Relaxed structures from a DFT study of these cases:
- the reaction Zr(acnac)2* + F* + Hacnac(g) → Zr(acnac)3* + HF(g) (acnac = 4-iminopent-2-en-2-olate) at the added Zr atom (originally bonded to 6 F) on β-ZrF4(100) with one added ZrF4 unit
- the reaction Zr(acnac)3* + F* → ZrF(acnac)3(g) (acnac = 4-iminopent-2-en-2-olate) at the added Zr atom (originally bonded to 6 F) on β-ZrF4(100) with one added ZrF4 unit
- the reaction Zr* + 4 F* → ZrF4(g) at the added Zr atom (originally bonded to 6 F) on β-ZrF4(100) with one added ZrF4 unit
- the reaction Zr* + 4 F* + 3 Hacnac(g) → ZrF(acnac)3(g) + 3 HF(g) (acnac = 4-iminopent-2-en-2-olate) at the added Zr atom (originally bonded to 6 F) on β-ZrF4(100) with one added ZrF4 unit
- the etch reaction ZrF4(s) + 3 Hacnac(g) → ZrF(acnac)3(g) + 3 HF(g) (acnac = 4-iminopent-2-en-2-olate) of bulk ZrF4 (C2/c)
- the added Zr atom (originally bonded to 6 F) carrying 2 acnac (the surface has 2 F fewer; acnac = 4-iminopent-2-en-2-olate) on β-ZrF4(100) with one added ZrF4 unit
- the added Zr atom (originally bonded to 6 F) carrying 3 acnac (the surface has 3 F fewer; acnac = 4-iminopent-2-en-2-olate) on β-ZrF4(100) with one added ZrF4 unit

They can include metastable forms and reference structures, such as a clean host or a free molecule. Learned potentials proposed many of the starting structures, and made any amorphous part.

A slab (C15F129H24N3O3Zr33), relaxed in r2SCAN+rVV10 with the first 54 atoms held:
207
Lattice="12.5928 0 0 3.1541 12.1914 0 0 0 35" pbc="T T F"
F 8.293 0.229 6.013
F 3.203 1.425 6
F 3.574 6.325 6.014
F 11.076 7.521 6
F 10.513 4.226 6.604
F 6.764 6.041 6.618
F 5.794 10.322 6.604
F 14.638 12.137 6.617
F 1.495 4.386 6.896
F 9.369 10.482 6.896
F 5.878 0.895 7.079
F 13.751 6.991 7.079
F 4.005 3.724 7.285
F 11.879 9.819 7.285
Zr 4.113 1.719 7.613
Zr 2.83 5.574 7.57
Zr 11.987 7.815 7.613
Zr 10.704 11.67 7.57
F 10.845 2.102 8.087
F 6.126 8.197 8.088
F 8.74 5.354 8.188
F 4.021 11.45 8.188
F 11.486 5.972 8.32
F 6.767 12.068 8.32
F 4.787 5.819 8.4
F 12.66 11.915 8.4
Zr 11.532 0.152 8.48
Zr 10.416 4.125 8.471
Zr 6.812 6.248 8.48
Zr 5.697 10.221 8.471
F 7.436 0.999 9.049
F 2.662 2.151 9
F 2.717 7.094 9.049
F 10.536 8.247 9.001
F 0.376 1.393 9.327
F 5.309 2.244 9.284
F 8.855 3.015 9.265
F 12.305 3.808 9.312
F 6.688 4.335 9.289
F 8.249 7.488 9.327
F 13.182 8.34 9.285
F 4.135 9.111 9.265
F 7.586 9.904 9.312
F 14.561 10.431 9.289
F 2.225 4.56 9.396
F 10.1 10.656 9.396
F 10.72 0.757 10.428
Zr 7.088 2.545 10.386
Zr 1.327 2.974 10.4
F 10.132 5.055 10.414
F 6.001 6.853 10.428
Zr 2.369 8.641 10.386
Zr 9.201 9.069 10.4
F 5.413 11.15 10.414
F 1.842 1.188 11.442
F 14.082 7.052 11.446
F 6.227 0.958 11.459
F 8.644 1.641 11.487
F 3.076 3.341 11.513
F 5.61 3.487 11.539
F 8.026 4.052 11.459
F 13.383 4.654 11.527
F 9.706 7.294 11.452
F 3.92 7.741 11.494
F 10.974 9.438 11.49
F 3.309 10.152 11.454
F 12.294 2.455 11.569
F 7.557 8.56 11.559
F 13.496 9.569 11.561
F 8.686 10.736 11.555
Zr 9.381 5.388 12.342
Zr 4.665 11.487 12.335
F 12.219 0.102 12.361
Zr 10.6 1.467 12.373
F 10.303 3.487 12.356
F 7.491 6.19 12.358
Zr 5.893 7.559 12.366
F 5.565 9.58 12.395
F 5.085 5.69 12.751
F 11.387 5.681 12.788
F 6.672 11.77 12.778
F 12.978 11.779 12.775
F 4.604 1.785 13.122
F 2.685 5.16 13.144
Zr 13.401 5.978 13.148
F 10.583 11.295 13.128
Zr 4.311 3.816 13.176
F 12.485 7.881 13.177
Zr 12.164 9.911 13.17
Zr 8.686 12.089 13.178
F 1.523 0.659 13.957
F 9.284 1.817 13.98
F 6.218 3.637 14.039
F 13.103 4.016 14.01
F 8.655 4.321 13.996
F 9.368 6.743 13.971
F 2.205 7.341 13.962
F 4.584 7.882 13.988
F 10.521 8.951 14.034
F 3.875 10.433 14.009
F 6.876 1.247 14.051
F 11.806 1.863 14.075
F 2.712 2.826 14.109
F 7.098 7.958 14.073
F 14.097 9.742 14.066
F 8.388 10.184 14.07
F 4.8 0.243 15.12
Zr 0.986 2.296 15.127
F 4.179 4.635 15.12
F 12.778 6.258 15.094
Zr 3.088 8.81 15.095
F 12.051 10.697 15.125
Zr 7.813 2.778 15.167
Zr 8.845 8.387 15.164
F 4.893 9.353 16.036
F 0.174 0.631 16.164
F 8.242 0.949 16.223
F 9.577 3.14 16.196
F 1.858 3.918 16.241
F 10.559 7.568 16.163
F 13.912 8.31 16.165
F 2.566 1.419 16.287
F 6.077 2.274 16.284
F 7.416 4.439 16.293
F 3.558 7.074 16.261
F 9.788 9.963 16.297
F 12.162 3.019 16.448
F 8.175 6.83 16.352
F 7.433 9.236 16.368
F 2.68 10.285 16.549
Zr 12.374 7.212 17.025
Zr 11.226 11.24 17.039
Zr 4.509 1.144 17.059
Zr 3.333 5.124 17.054
F 11.521 5.352 17.105
F 13.294 11.798 17.247
F 4.019 3.151 17.347
F 6.816 11.447 17.265
F 5.322 5.421 17.441
F 14.096 6.125 17.419
F 12.012 9.305 17.408
F 9.379 12.163 17.396
F 6.213 7.613 17.829
Zr 5.917 9.624 17.816
Zr 10.762 3.512 17.947
Zr 15.228 11.842 17.893
Zr 7.328 5.737 18.07
F 9.32 4.996 18.195
F 4.592 11.439 18.207
F 11.869 1.56 18.46
F 4.254 9.045 18.622
F 9.466 2.373 18.772
F 7.096 3.975 18.778
F 3.174 5.034 18.938
F 12.111 7.191 18.919
F 11.323 11.357 18.921
F 4.388 1.137 18.952
F 8.479 7.235 18.984
F 7.272 9.575 19.266
F 11.721 4.102 19.488
F 14.764 11.093 19.576
H 5.092 3.805 19.863
O 6.547 6.218 20.108
H 12.48 9.208 20.164
H 10.598 7.995 20.263
H 9.842 5.864 20.611
N 9.981 8.648 20.742
C 5.335 4.237 20.831
C 5.49 5.719 20.758
H 2.615 8.486 20.787
Zr 7.877 7.943 20.94
N 5.685 8.618 21.122
C 12.16 9.663 21.1
H 9.267 3.187 21.155
H 6.273 3.784 21.153
H 5.566 9.624 21.189
C 10.666 9.669 21.217
H 12.574 10.666 21.165
N 9.109 6.056 21.291
C 4.569 6.532 21.35
C 4.593 7.958 21.347
H 4.539 3.988 21.53
H 10.755 4.015 21.586
C 3.3 8.662 21.619
H 3.435 9.737 21.726
H 3.694 6.052 21.766
H 4.262 0.284 21.885
C 9.745 3.796 21.93
H 12.569 9.063 21.919
O 7.901 9.824 21.89
C 10.052 10.76 21.863
C 8.948 5.051 22.117
C 8.7 10.81 22.114
H 10.666 11.61 22.121
H 2.83 8.26 22.519
C 8.053 12.044 22.662
H 9.787 3.209 22.846
O 7.385 7.317 22.845
H 5.631 0.599 22.963
C 8.017 5.087 23.184
C 7.311 6.216 23.519
H 7.413 11.785 23.507
H 7.919 4.208 23.806
H 5.401 6.508 24.383
C 6.414 6.268 24.714
H 6.405 5.329 25.264
H 6.736 7.076 25.373

A slab (C15F129H24N3O3Zr33), relaxed in r2SCAN+rVV10 with the first 54 atoms held:
207
Lattice="12.5928 0 0 3.1541 12.1914 0 0 0 35" pbc="T T F"
F 8.293 0.229 6.013
F 3.203 1.425 6
F 3.574 6.325 6.014
F 11.076 7.521 6
F 10.513 4.226 6.604
F 6.764 6.041 6.618
F 5.794 10.322 6.604
F 14.638 12.137 6.617
F 1.495 4.386 6.896
F 9.369 10.482 6.896
F 5.878 0.895 7.079
F 13.751 6.991 7.079
F 4.005 3.724 7.285
F 11.879 9.819 7.285
Zr 4.113 1.719 7.613
Zr 2.83 5.574 7.57
Zr 11.987 7.815 7.613
Zr 10.704 11.67 7.57
F 10.845 2.102 8.087
F 6.126 8.197 8.088
F 8.74 5.354 8.188
F 4.021 11.45 8.188
F 11.486 5.972 8.32
F 6.767 12.068 8.32
F 4.787 5.819 8.4
F 12.66 11.915 8.4
Zr 11.532 0.152 8.48
Zr 10.416 4.125 8.471
Zr 6.812 6.248 8.48
Zr 5.697 10.221 8.471
F 7.436 0.999 9.049
F 2.662 2.151 9
F 2.717 7.094 9.049
F 10.536 8.247 9.001
F 0.376 1.393 9.327
F 5.309 2.244 9.284
F 8.855 3.015 9.265
F 12.305 3.808 9.312
F 6.688 4.335 9.289
F 8.249 7.488 9.327
F 13.182 8.34 9.285
F 4.135 9.111 9.265
F 7.586 9.904 9.312
F 14.561 10.431 9.289
F 2.225 4.56 9.396
F 10.1 10.656 9.396
F 10.72 0.757 10.428
Zr 7.088 2.545 10.386
Zr 1.327 2.974 10.4
F 10.132 5.055 10.414
F 6.001 6.853 10.428
Zr 2.369 8.641 10.386
Zr 9.201 9.069 10.4
F 5.413 11.15 10.414
F 6.211 0.962 11.448
F 1.829 1.191 11.449
F 8.643 1.631 11.483
F 3.093 3.328 11.49
F 8.035 4.037 11.469
F 13.385 4.648 11.534
F 14.082 7.056 11.454
F 9.71 7.294 11.452
F 3.917 7.742 11.498
F 10.969 9.442 11.5
F 3.308 10.155 11.453
F 8.683 10.749 11.534
F 12.28 2.461 11.561
F 5.623 3.484 11.555
F 7.558 8.564 11.557
F 13.496 9.567 11.562
Zr 9.382 5.392 12.348
F 7.497 6.184 12.323
Zr 4.662 11.485 12.343
F 12.214 0.104 12.367
Zr 10.602 1.466 12.368
F 10.294 3.49 12.387
Zr 5.891 7.559 12.363
F 5.569 9.583 12.393
F 5.095 5.691 12.761
F 11.391 5.686 12.779
F 6.669 11.783 12.775
F 12.981 11.775 12.777
F 2.69 5.166 13.093
F 10.578 11.293 13.14
F 4.604 1.787 13.154
Zr 4.302 3.815 13.166
Zr 13.404 5.982 13.157
F 12.486 7.878 13.185
Zr 12.172 9.909 13.181
Zr 8.685 12.086 13.162
F 1.506 0.653 13.967
F 6.885 1.272 13.991
F 9.284 1.794 13.97
F 13.097 4.041 14.028
F 8.623 4.331 14.025
F 9.368 6.747 13.97
F 2.202 7.311 14.013
F 4.589 7.895 13.998
F 7.098 7.911 14.044
F 10.526 8.955 14.042
F 8.371 10.157 14.005
F 3.879 10.427 14.012
F 11.803 1.885 14.073
F 2.673 2.828 14.058
F 6.21 3.659 14.086
F 14.095 9.714 14.077
F 4.858 0.194 15.122
Zr 0.977 2.308 15.132
Zr 7.82 2.738 15.141
F 4.128 4.627 15.084
F 12.731 6.251 15.111
Zr 8.826 8.423 15.143
Zr 3.11 8.813 15.133
F 12.044 10.69 15.135
F 9.621 3.114 16.126
F 4.851 9.382 16.127
F 12.743 0.672 16.173
F 8.206 0.924 16.19
F 6.053 2.241 16.25
F 1.885 3.895 16.245
F 10.532 7.588 16.187
F 13.932 8.276 16.214
F 7.323 9.191 16.244
F 2.586 1.421 16.254
F 8.182 6.819 16.329
F 3.567 7.06 16.26
F 9.729 9.999 16.274
F 12.182 3.058 16.487
F 7.46 4.268 16.494
F 15.19 10.33 16.49
Zr 3.363 5.127 17.037
Zr 12.365 7.194 17.023
Zr 4.499 1.127 17.058
Zr 11.202 11.222 17.052
F 5.408 5.428 17.159
F 11.422 5.358 17.188
F 13.249 11.817 17.235
F 6.813 11.445 17.253
F 4.033 3.166 17.368
F 14.09 6.048 17.42
F 11.982 9.286 17.385
F 9.382 12.181 17.462
Zr 5.954 9.65 17.946
Zr 15.186 11.833 17.872
Zr 10.705 3.463 17.952
Zr 7.313 5.792 17.959
F 6.228 7.563 17.955
F 4.542 11.441 18.118
F 9.174 4.881 18.241
F 11.796 1.553 18.464
F 4.214 8.983 18.532
F 9.33 2.302 18.62
F 7.909 9.356 18.646
F 4.338 1.153 18.945
F 3.46 5.247 18.926
F 12.207 7.18 18.921
F 11.344 11.31 18.931
F 8.294 6.991 19.318
F 6.638 4.834 19.474
F 11.516 4.017 19.584
F 14.739 11.084 19.559
O 6.138 10.11 20.03
H 1.743 0.182 20.296
H 10.61 7.703 20.319
H 13.107 9.286 20.56
H 6.347 1.043 20.654
H 6.015 6.552 20.693
N 10.197 8.555 20.689
Zr 7.989 8.743 20.713
H 2.899 7.101 20.793
N 5.965 7.561 20.812
C 5.155 10.34 20.904
O 8.667 10.712 20.873
C 4.797 7.935 21.246
C 4.908 11.774 21.206
H 12.604 7.76 21.297
C 11.104 9.314 21.278
H 4.057 5.917 21.408
C 12.526 8.843 21.374
C 9.67 11.281 21.44
H 8.928 6.151 21.461
C 3.709 6.943 21.51
C 4.489 9.316 21.492
C 6.391 0.566 21.636
C 10.825 10.602 21.773
H 3.986 11.92 21.767
H 5.757 12.139 21.795
N 8.397 6.873 21.94
H 5.451 0.797 22.141
H 3.627 9.546 22.103
H 7.23 0.976 22.194
H 11.639 11.156 22.217
H 12.971 9.181 22.311
H 3.295 7.097 22.509
O 7.431 9.271 22.647
H 8.891 4.546 22.903
C 7.955 6.478 23.102
H 7.276 4.528 23.627
C 8.219 5.078 23.575
C 7.005 8.667 23.708
C 7.205 7.328 23.956
H 5.448 10.019 24.195
H 8.645 5.083 24.58
C 6.301 9.549 24.69
H 6.847 6.918 24.891
H 6.975 10.352 24.996
H 5.962 9.005 25.569

A slab (C15F129H24N3O3Zr33), relaxed in r2SCAN+rVV10 with the first 54 atoms held:
207
Lattice="12.5928 0 0 3.1541 12.1914 0 0 0 35" pbc="T T F"
F 8.293 0.229 6.013
F 3.203 1.425 6
F 3.574 6.325 6.014
F 11.076 7.521 6
F 10.513 4.226 6.604
F 6.764 6.041 6.618
F 5.794 10.322 6.604
F 14.638 12.137 6.617
F 1.495 4.386 6.896
F 9.369 10.482 6.896
F 5.878 0.895 7.079
F 13.751 6.991 7.079
F 4.005 3.724 7.285
F 11.879 9.819 7.285
Zr 4.113 1.719 7.613
Zr 2.83 5.574 7.57
Zr 11.987 7.815 7.613
Zr 10.704 11.67 7.57
F 10.845 2.102 8.087
F 6.126 8.197 8.088
F 8.74 5.354 8.188
F 4.021 11.45 8.188
F 11.486 5.972 8.32
F 6.767 12.068 8.32
F 4.787 5.819 8.4
F 12.66 11.915 8.4
Zr 11.532 0.152 8.48
Zr 10.416 4.125 8.471
Zr 6.812 6.248 8.48
Zr 5.697 10.221 8.471
F 7.436 0.999 9.049
F 2.662 2.151 9
F 2.717 7.094 9.049
F 10.536 8.247 9.001
F 0.376 1.393 9.327
F 5.309 2.244 9.284
F 8.855 3.015 9.265
F 12.305 3.808 9.312
F 6.688 4.335 9.289
F 8.249 7.488 9.327
F 13.182 8.34 9.285
F 4.135 9.111 9.265
F 7.586 9.904 9.312
F 14.561 10.431 9.289
F 2.225 4.56 9.396
F 10.1 10.656 9.396
F 10.72 0.757 10.428
Zr 7.088 2.545 10.386
Zr 1.327 2.974 10.4
F 10.132 5.055 10.414
F 6.001 6.853 10.428
Zr 2.369 8.641 10.386
Zr 9.201 9.069 10.4
F 5.413 11.15 10.414
F 6.212 0.962 11.448
F 1.829 1.191 11.449
F 8.644 1.631 11.484
F 3.093 3.329 11.491
F 8.035 4.037 11.47
F 13.385 4.649 11.533
F 14.082 7.056 11.453
F 9.709 7.294 11.452
F 3.917 7.742 11.498
F 10.97 9.441 11.499
F 3.308 10.155 11.454
F 8.683 10.748 11.535
F 12.28 2.462 11.561
F 5.623 3.485 11.554
F 7.558 8.563 11.556
F 13.496 9.567 11.563
Zr 9.382 5.392 12.348
F 7.497 6.183 12.325
Zr 4.662 11.485 12.343
F 12.215 0.103 12.366
Zr 10.602 1.466 12.367
F 10.294 3.49 12.387
Zr 5.89 7.559 12.362
F 5.569 9.583 12.394
F 5.095 5.691 12.761
F 11.391 5.686 12.779
F 6.669 11.783 12.773
F 12.981 11.775 12.778
F 2.69 5.166 13.097
F 10.578 11.293 13.137
F 4.605 1.787 13.152
Zr 4.303 3.815 13.167
Zr 13.404 5.982 13.156
F 12.485 7.878 13.185
Zr 12.172 9.909 13.18
Zr 8.684 12.086 13.162
F 1.507 0.652 13.967
F 6.885 1.269 13.995
F 9.283 1.794 13.971
F 13.097 4.039 14.026
F 8.625 4.331 14.027
F 9.368 6.748 13.97
F 2.202 7.313 14.01
F 4.59 7.895 13.998
F 7.098 7.912 14.043
F 10.525 8.956 14.039
F 8.37 10.158 14.006
F 3.877 10.426 14.012
F 11.803 1.884 14.072
F 2.674 2.827 14.059
F 6.212 3.657 14.085
F 14.094 9.715 14.079
F 4.855 0.195 15.121
Zr 0.977 2.307 15.13
Zr 7.82 2.737 15.142
F 4.132 4.624 15.086
F 12.734 6.25 15.109
Zr 8.826 8.423 15.141
Zr 3.11 8.813 15.131
F 12.041 10.69 15.135
F 9.62 3.113 16.129
F 4.851 9.382 16.125
F 12.743 0.67 16.172
F 8.205 0.925 16.194
F 1.886 3.896 16.242
F 10.533 7.589 16.184
F 13.931 8.275 16.213
F 7.321 9.19 16.243
F 2.583 1.422 16.255
F 6.05 2.242 16.251
F 8.183 6.818 16.329
F 3.566 7.059 16.259
F 9.729 9.997 16.275
F 12.184 3.057 16.486
F 7.459 4.267 16.496
F 15.19 10.328 16.492
Zr 3.361 5.126 17.039
Zr 12.364 7.193 17.021
Zr 4.498 1.127 17.057
Zr 11.2 11.221 17.053
F 5.407 5.426 17.168
F 11.42 5.358 17.179
F 6.81 11.444 17.25
F 13.248 11.817 17.235
F 4.03 3.164 17.371
F 14.089 6.047 17.42
F 11.982 9.287 17.387
F 9.38 12.179 17.46
Zr 5.953 9.649 17.943
Zr 15.185 11.833 17.871
Zr 10.71 3.465 17.951
Zr 7.315 5.793 17.961
F 6.23 7.563 17.955
F 4.541 11.439 18.121
F 9.176 4.881 18.242
F 11.799 1.553 18.464
F 4.214 8.98 18.529
F 9.338 2.306 18.63
F 7.909 9.36 18.642
F 4.337 1.147 18.944
F 3.45 5.243 18.928
F 12.2 7.177 18.918
F 11.343 11.313 18.932
F 8.298 6.996 19.315
F 6.644 4.841 19.481
F 11.538 4.027 19.571
F 14.735 11.084 19.558
O 6.137 10.105 20.031
H 1.752 0.177 20.299
H 10.611 7.71 20.315
H 6.433 1.052 20.638
H 13.104 9.302 20.552
H 6.021 6.549 20.695
N 10.198 8.562 20.686
Zr 7.99 8.747 20.708
H 2.898 7.095 20.811
N 5.968 7.559 20.813
C 5.155 10.334 20.905
O 8.665 10.72 20.865
C 4.8 7.929 21.247
C 4.908 11.769 21.209
H 12.607 7.773 21.288
C 11.103 9.322 21.275
H 4.064 5.909 21.407
C 12.527 8.855 21.367
C 9.667 11.288 21.434
H 8.922 6.153 21.458
C 3.716 6.935 21.518
C 4.49 9.31 21.493
C 6.396 0.575 21.621
C 10.821 10.608 21.772
H 3.984 11.916 21.763
H 5.755 12.129 21.803
N 8.397 6.878 21.938
H 5.428 0.825 22.057
H 3.627 9.538 22.104
H 7.203 0.971 22.235
H 11.634 11.164 22.217
H 12.973 9.194 22.303
H 3.313 7.084 22.522
O 7.437 9.28 22.642
H 8.8 4.517 22.856
C 7.96 6.487 23.103
C 8.233 5.092 23.586
C 7.017 8.679 23.708
H 7.288 4.578 23.778
C 7.217 7.342 23.959
H 5.455 10.024 24.2
H 8.783 5.116 24.529
C 6.318 9.566 24.689
H 6.862 6.935 24.896
H 6.989 10.377 24.979
H 5.993 9.028 25.577

A slab (C15F129H24N3O3Zr33), relaxed in r2SCAN+rVV10 with the first 54 atoms held:
207
Lattice="12.5928 0 0 3.1541 12.1914 0 0 0 35" pbc="T T F"
F 8.293 0.229 6.013
F 3.203 1.425 6
F 3.574 6.325 6.014
F 11.076 7.521 6
F 10.513 4.226 6.604
F 6.764 6.041 6.618
F 5.794 10.322 6.604
F 14.638 12.137 6.617
F 1.495 4.386 6.896
F 9.369 10.482 6.896
F 5.878 0.895 7.079
F 13.751 6.991 7.079
F 4.005 3.724 7.285
F 11.879 9.819 7.285
Zr 4.113 1.719 7.613
Zr 2.83 5.574 7.57
Zr 11.987 7.815 7.613
Zr 10.704 11.67 7.57
F 10.845 2.102 8.087
F 6.126 8.197 8.088
F 8.74 5.354 8.188
F 4.021 11.45 8.188
F 11.486 5.972 8.32
F 6.767 12.068 8.32
F 4.787 5.819 8.4
F 12.66 11.915 8.4
Zr 11.532 0.152 8.48
Zr 10.416 4.125 8.471
Zr 6.812 6.248 8.48
Zr 5.697 10.221 8.471
F 7.436 0.999 9.049
F 2.662 2.151 9
F 2.717 7.094 9.049
F 10.536 8.247 9.001
F 0.376 1.393 9.327
F 5.309 2.244 9.284
F 8.855 3.015 9.265
F 12.305 3.808 9.312
F 6.688 4.335 9.289
F 8.249 7.488 9.327
F 13.182 8.34 9.285
F 4.135 9.111 9.265
F 7.586 9.904 9.312
F 14.561 10.431 9.289
F 2.225 4.56 9.396
F 10.1 10.656 9.396
F 10.72 0.757 10.428
Zr 7.088 2.545 10.386
Zr 1.327 2.974 10.4
F 10.132 5.055 10.414
F 6.001 6.853 10.428
Zr 2.369 8.641 10.386
Zr 9.201 9.069 10.4
F 5.413 11.15 10.414
F 9.704 7.29 11.449
F 6.212 0.959 11.454
F 1.833 1.193 11.451
F 8.641 1.641 11.483
F 3.098 3.334 11.48
F 8.028 4.055 11.464
F 13.385 4.644 11.537
F 14.088 7.053 11.451
F 3.924 7.744 11.49
F 10.967 9.435 11.497
F 3.31 10.156 11.451
F 8.678 10.74 11.545
F 12.282 2.461 11.565
F 5.624 3.476 11.552
F 7.56 8.559 11.564
F 13.498 9.572 11.557
Zr 9.381 5.393 12.346
Zr 4.662 11.487 12.342
F 12.213 0.104 12.364
Zr 10.603 1.468 12.368
F 10.292 3.491 12.383
F 7.493 6.195 12.366
Zr 5.892 7.559 12.368
F 5.571 9.583 12.397
F 5.091 5.683 12.747
F 11.386 5.686 12.775
F 6.67 11.78 12.78
F 12.974 11.778 12.755
F 2.686 5.169 13.101
F 10.571 11.281 13.127
F 4.605 1.786 13.163
Zr 4.297 3.811 13.159
Zr 13.397 5.981 13.159
F 12.485 7.88 13.158
Zr 12.174 9.912 13.17
Zr 8.686 12.085 13.169
F 1.498 0.642 13.972
F 6.89 1.254 14.01
F 9.282 1.798 13.966
F 2.644 2.827 14.023
F 13.079 4.052 14.042
F 8.628 4.343 14.024
F 9.379 6.762 13.969
F 2.193 7.32 14
F 4.575 7.871 13.973
F 8.371 10.148 14.039
F 3.867 10.421 13.997
F 11.801 1.873 14.082
F 6.218 3.657 14.073
F 7.089 7.955 14.09
F 10.549 8.948 14.061
F 14.091 9.718 14.078
F 4.853 0.189 15.119
Zr 0.973 2.309 15.137
Zr 7.822 2.752 15.145
F 4.125 4.593 15.08
F 12.726 6.283 15.104
Zr 3.106 8.806 15.112
F 12.059 10.738 15.099
Zr 8.851 8.412 15.155
F 4.931 9.344 16.011
F 9.634 3.139 16.108
F 0.202 0.671 16.217
F 8.231 0.962 16.215
F 2.61 1.431 16.223
F 6.041 2.239 16.237
F 1.893 3.879 16.243
F 3.579 7.062 16.24
F 10.508 7.587 16.237
F 13.959 8.3 16.218
F 9.772 10.022 16.241
F 8.152 6.78 16.284
F 12.177 3.062 16.494
F 7.465 4.246 16.513
F 7.472 9.164 16.472
F 2.705 10.327 16.506
Zr 3.37 5.118 17.029
Zr 12.388 7.223 17.046
Zr 11.231 11.244 17.025
Zr 4.501 1.121 17.051
F 5.41 5.427 17.106
F 11.457 5.393 17.226
F 6.772 11.43 17.189
F 13.298 11.793 17.196
F 11.998 9.315 17.332
F 4.034 3.151 17.397
F 14.115 6.047 17.383
F 9.383 12.169 17.436
F 6.152 7.578 17.893
Zr 5.877 9.646 17.859
Zr 15.207 11.829 17.909
Zr 10.689 3.507 17.952
Zr 7.289 5.819 17.957
F 9.183 4.968 18.229
F 4.579 11.448 18.25
F 11.732 1.535 18.453
F 4.157 9.024 18.492
F 9.292 2.385 18.633
F 4.329 1.067 18.937
F 3.492 5.251 18.913
F 12.365 7.281 18.926
F 11.37 11.335 18.899
F 8.083 7.06 19.35
F 7.151 9.637 19.321
F 6.601 4.739 19.382
F 11.601 3.975 19.549
F 14.704 11.066 19.567
H 3.403 6.819 20.521
H 2.649 8.424 20.64
H 5.567 6.7 20.853
H 9.004 10.719 20.873
H 12.116 5.782 20.971
N 5.813 7.67 21.033
N 9.458 9.827 21.046
C 3.373 7.745 21.092
H 7.276 5.306 21.222
O 9.982 7.231 21.186
C 4.722 8.392 21.188
H 10.624 12.122 21.239
Zr 8.037 8.117 21.347
H 12.257 11.445 21.357
H 3.317 0.246 21.498
C 4.748 9.773 21.487
C 10.688 9.98 21.486
H 3.809 10.308 21.471
C 11.153 7.575 21.588
C 11.234 11.359 21.722
C 12.111 6.451 21.831
C 11.523 8.89 21.804
N 7.734 5.911 21.898
C 5.889 10.435 21.891
H 7.591 3.354 22.04
H 13.12 6.807 22.029
O 7.032 9.865 22.015
H 3.025 7.519 22.104
H 12.53 9.1 22.14
H 1.696 0.11 22.212
C 5.86 11.895 22.225
H 9.245 3.33 22.67
H 11.755 5.871 22.688
C 8.238 3.723 22.835
H 11.246 11.548 22.799
C 8.293 5.223 22.853
H 6.31 12.055 23.206
O 8.482 8.054 23.345
H 7.893 3.332 23.795
C 8.987 5.834 23.934
C 9.032 7.19 24.141
H 9.444 5.187 24.67
H 10.522 8.431 24.989
C 9.709 7.787 25.333
H 9.003 8.422 25.872
H 10.107 7.029 26.005
